First-principles data

| formula | space group | system | method | remark | ΔEf [eV] |
|---|---|---|---|---|---|
| Ba4Bi2O | P21/m | neutral H interstitial, 28-atom cell, from the pure elements | GGA-PBEsol | - | 0.45 |
| Al5IrTi | P4/mmm, tetragonal | Ti_Al[0] (11-fold site), 28-atom cell, from the pure elements | HSE | doubtful: it includes the strain energy of another functional's geometry | 0.21 |
| W3Ti2N5 | P-6m2, hexagonal | V_N[0] (site 3 of 3), 40-atom cell, from the pure elements | GGA-PBEsol | - | 1.38 |
| ordered Ta0.75Nb0.25W | Pmmm, orthorhombic | V_Ta[0] (site 2 of 2), 32-atom cell, from the pure elements | PET-OMAD-S (machine-learned potential) | - | 4.77 |
| ordered PtS0.8Se0.6Te0.6 | P1, triclinic | S_Se[0] (site 3 of 3), 30-atom cell, from the pure elements | HSE06+D3(BJ) | doubtful: it includes the strain energy of another functional's geometry | 0.01 |
| ordered InP0.625Sb0.375 | Pm, monoclinic | Sb_In[0] (site 6 of 8), 32-atom cell, from the pure elements | SevenNet-l3i5 (machine-learned potential) | - | 1.12 |
| Ni2Pt2W | C2/m, monoclinic | V_W[0], 30-atom cell, from the pure elements | PET-OMat-S (machine-learned potential) | - | 2.90 |
| ordered HfS1.6Se0.4 | - | V_Hf[0] (next to 4 S and 2 Se) in a sheet, 30-atom cell, from the pure elements | r2SCAN+D3(BJ) | doubtful: it includes the strain energy of another functional's geometry | 7.93 |
| Sc10Ge4N3 | I4/mmm, tetragonal | V_Ge[0] (12-fold site), 34-atom cell, from the pure elements | HSE | doubtful: it includes the strain energy of another functional's geometry | 3.77 |
| TaZrS2Te2 | P3m1, trigonal | V_Te[0] (next to 3 Ta), 24-atom cell, from the pure elements | rVV10 | - | 1.51 |
| Au10Pd2Ca | P-1, triclinic | V_Au[0] (14-fold site), 26-atom cell, from the pure elements | GGA-PBEsol | - | 0.75 |
| Cs5H4Br | C2/m, monoclinic | V_Cs[0] (next to 6 H), 30-atom cell, from the pure elements | LAK | doubtful: it includes the strain energy of another functional's geometry | 3.12 |